Calculated properties

r²SCAN + T-matrix and Boltzmann transport gives a substitutional Re impurity at the Si site (ReSi) in beta-silicon carbide (charge state +1, 2 unpaired electrons, free-carrier scattering neglected) (remark: this method missed its lab check on dopants that give free carriers; the defect's scattering is probably a little low; leaves out scattering by the defect's spin or reorientation) a lattice thermal conductivity at 300 K (1e17 defects/cm³) of 498 W/(m K), a lattice thermal conductivity at 300 K (1e18 defects/cm³) of 465 W/(m K), a lattice thermal conductivity at 300 K (1e19 defects/cm³) of 362 W/(m K) and a lattice thermal conductivity at 300 K (1e20 defects/cm³) of 171 W/(m K).